Computed values

formula  case  functional  remark  quadrupole coupling C_Q of ¹⁷O [MHz]
amorphous gallium zinc oxide with an atomic Ga:Zn ratio of 5:1  O atom (bonded to 3 Ga; 3.65 Å from the defect) at interstitial H (charge -1; as a hydroxyl; nearest metals Ga at 2.2 Å, Zn at 2.5 Å, Ga at 2.5 Å, Ga at 2.7 Å and Ga at 3.1 Å)  LAK on r²SCAN geometries  such values missed their lab check; a learned potential made the glass; metals trap two of the electrons; includes a lasting rearrangement of the glass  3.47